Simulation summary

PtSbP (space group Pca2_1, No. 29) by r2SCAN meta-GGA => density 10.06 g/cm³, cohesive energy 4.45 eV/atom
Ti2MoIr (space group Fm-3m, No. 225) by r2SCAN meta-GGA => density 10.59 g/cm³, energy above competing phases -30 meV/atom, cohesive energy 6.21 eV/atom, states at Fermi level 0.94 per eV per atom
KRh2P2 (space group I4/mmm, No. 139), element: Rh by r²SCAN, with a core hole => mean Rh 3d5/2 binding energy with a core hole 308.16 eV, range of the Rh 3d5/2 binding energies over the sites 0.00 eV
KAuPo (space group P63/mmc) by r²SCAN with spin-orbit coupling => band gap by r2SCAN with spin-orbit coupling 0.40 eV
Tl2GeF6 (space group Fm-3m, No. 225) by r2SCAN meta-GGA => density 6.39 g/cm³, energy above competing phases -52 meV/atom, cohesive energy 3.94 eV/atom
Na2PtH4 (space group I4/mmm, No. 139) by r²SCAN+rVV10 => shear modulus 14.8 GPa, Young's modulus 37.7 GPa
ZrSn2SeS5 (space group P3m1, No. 156), gap: HSE06, wavelength: 589, thickness: 500 by r²SCAN+rVV10 with independent particles and HSE06's gap, where absorption reaches 1 per μm (remark: by direct transitions alone, 0.85 eV above the indirect gap) => photon energy at which absorption reaches 1 per μm 2.03 eV
CaCuP (space group P63/mmc) by r2SCAN meta-GGA => energy of formation -1.00 eV per atom
Ba2H2BrF (space group P3m1, No. 156) by r²SCAN+rVV10, averaged at 300 K => mean hole mass 1.30 mₑ
VSbO4 (space group P2_1/m, No. 11) by r²SCAN+rVV10 => energy above competing phases 48 meV/atom
Cs2MgBr4 (space group Fd-3m, No. 227) by r2SCAN meta-GGA => energy of formation -1.85 eV per atom
BaTl2 (space group P6_3/mmc, No. 194) by r²SCAN+rVV10 => net moment 0.00 μB per atom
NbBeSi (space group P-6m2) by DFT (PBE) => volume 13.0 Å³ per atom
brannerite-type MgV2O6 (space group C2/m, No. 12) by r²SCAN+rVV10 => net moment 0.00 μB per atom
PbZrS3 (space group Pnma) by r²SCAN+rVV10 => change of the mean refractive index with pressure 14.74 10⁻³ per GPa, largest stress-optic coefficient 35.9 per TPa, largest acousto-optic figure of merit for longitudinal sound 34.84 10⁻¹⁵ s³/kg, largest Brillouin figure n⁷p²/ρv 2576 10⁻⁹ m² s/kg
LaBiI2Cl (space group P-3m1, No. 164) by r2SCAN meta-GGA => net moment 0.00 μB per atom